DFT results

rhombohedral Zn5SSe3Te(11-20) surface (R3m), 4.0 Å film; PBEsol+D3(BJ); electron affinity: 3.02 eV
orthorhombic Sr2CdPAs(100) surface (Cmc21), 8.7 Å film; DFT-HSE06; electron affinity: 2.94 eV